Simulation summary

| Crystal | Symmetry | System | Method | Remark | Surface energy per unit area [J/m^2] |
|---|---|---|---|---|---|
| PrPt | Pnma | (102) facet | r²SCAN | - | 1.08 |
| CoOs2Au3Al4 | P4/nmm | (001) surface, no spin | r²SCAN | - | 1.11 |
| BaLaAlTiO$_{6}$ | P4mm | (110) facet | r²SCAN | - | 1.31 |
| RaTiO$_{3}$ | Pbcm | (120) facet | r²SCAN | - | 0.57 |
| Sc$_{2}$GaSi$_{2}$ | P4/mbm | (221) facet | r²SCAN | - | 1.23 |
| TiTa$_{3}$Si$_{2}$ | Cmmm | (001) facet | GGA-PBEsol | - | 2.84 |
| AuScS2 | R-3m | (01-15) surface | r²SCAN | - | 0.55 |
| W$_{3}$Ir$_{3}$C$_{2}$ | P-6m2 | (0001) facet | r²SCAN | - | 2.18 |
| Ac$_{3}$GeN | Pm-3m | (100) facet | r²SCAN | - | 0.54 |
| Ti$_{4}$As$_{3}$ | I-43d | (310) facet | r²SCAN | - | 1.32 |
| TaNb4S4 | Pm | (10-1) surface | r²SCAN | - | 1.32 |
| BeGa$_{2}$GeAs$_{4}$ | I-42m | (102) facet | r²SCAN | - | 0.82 |
| Lu2ZnSe4 | Fd-3m | (310) surface | r²SCAN | - | 0.67 |
| BaMg2N2 | P-3m1 | (01-11) surface | r²SCAN | - | 0.58 |
| RbBaPdTaO$_{6}$ | F-43m | (111) facet | r2SCAN+rVV10 | may be polar | 1.56 |
| Pb$_{16}$HgZr$_{15}$O$_{48}$ | R3 | (01-12) facet | r²SCAN | - | 0.83 |
| Hf$_{6}$N | R-3 | (11-23) facet | r²SCAN | - | 2.16 |
| GeSiB$_{5}$ | P2$_{1}$/c | (100) facet | r²SCAN | - | 2.18 |
| Ac$_{3}$IrC$_{4}$ | C2/m | (100) facet | r2SCAN+rVV10 | - | 1.20 |
| NaLaTi2O6 | Cmcm | (101) surface | r²SCAN | - | 1.04 |
| YZr$_{3}$N$_{4}$ | R-3m | (01-18) facet | r²SCAN | - | 1.48 |
| LuPd$_{7}$ | Fm-3m | (110) facet | r²SCAN | - | 1.71 |
| Hf$_{5}$MoN$_{6}$ | C2/m | (10-1) facet | r²SCAN | - | 1.49 |
| Pd$_{4}$AgHg$_{3}$ | Cmmm | (110) facet | r²SCAN | - | 0.98 |